Simulation summary

Compound & Space group & Case & Theory & Remark & Result & lab value \\
\hline
(001) ScGaO₃ surface & #62 & 10.0 Å film & r2SCAN meta-GGA & - & mean distance to the nearest neighbour 1.975 Å; distance between the film's outermost nuclei 9.139 Å; shortest distance between two atoms 1.915 Å & - \\
Zr₃CN₂ & #164 & - & PET-OMAD-S (machine-learned potential) & - & bulk modulus 229 GPa & - \\
ScAlO₃ & #148 & - & DFT-LDA & - & formation energy -3.67 eV/atom & - \\
InScAl₂O₆ & #146 & - & r2SCAN meta-GGA & doubtful: it includes the strain energy of another functional's geometry & energy of mixing from InSc3O6 and InAl3O6 in the R3 structure 5.098 meV/atom & - \\
BiSbTe₃ & #160 & neutral Sb_Te defect (next to 3 Bi), 35-atom cell, from the pure elements & r2SCAN+D4 & doubtful: it includes the strain energy of another functional's geometry & formation energy 0.80 eV & - \\
Al₃Sb₂P & #36 & - & MACE-MPA-0 (machine-learned potential) & - & volume 26.3 Å³/atom & - \\
Ni2Cu2Al3In & I4mm & - & GGA-PBE & - & density 6.688 g/cm³; mean distance to the nearest neighbour 2.540 Å; lattice constant a 4.222 Å; lattice constant c 12.27 Å; mean distance from Al to its 14 nearest neighbours 2.767 Å; mean distance from In to its 14 nearest neighbours 2.836 Å & - \\
ordered Hf₀.₅Ti₀.₅O₂ & #4 & neutral V_Ti defect, 24-atom cell, from the pure elements & DFT-LDA & doubtful: it includes the strain energy of another functional's geometry & formation energy 15.44 eV & - \\
Hf3Ta5C5 & Cm & - & GGA-PBEsol & - & mean distance from Hf to its 3 nearest neighbours 2.249 Å; mean distance from Ta to its 3 nearest neighbours 2.176 Å & - \\
(110) GaSb surface & - & 6.5 Å film & HSE06 hybrid DFT & - & ionization energy 4.98 eV & ionisation energy 4.76 eV (single crystal, (110) face, photoelectric threshold) \\
(0001) alpha-quartz GeO₂ surface & #154 & 5.8 Å film & HSE06@PBE & - & calculated smallest direct gap 3.794 eV & bulk GeO2 (hexagonal, quartz type, P3121): band gap 6.6 eV \\
InBNP & R3m & (11-20) surface, 8.5 Å film & GGA-PBEsol & doubtful: it includes the strain energy of another functional's geometry & surface energy 1.12 J/m2 & - \\